an O vacancy with added Cl near the interface of nitrided SiO2 on the polar faces of 4H-SiC, 0.9 Å into the amorphous SiO2 from interface 1, the Si face, (0001), of 4H-SiC against nitrided SiO2 / TASK (remark: one site in one model; one charge is only metastable; the same calculation in HSE06 missed its lab check) / Fermi level above the 4H-SiC VBM at which charge states 0 and -1 have equal formation energy 3.10 eV